DFT results

m-HfO2 (111) slab in vacuum (P21/c, 6 cation layers), bare slab, 2 Al_Hf + 1 V_O per 49 Å² cell, Al in the middle layers by r2SCAN+rVV10 (remark: not checked against measurements) => reaction energy for Al doping from corundum with monoclinic HfO2 as the by-product 1.639 eV per Al, magnitude of the dopant-induced change in the vacuum potential step across the slab 0.48 eV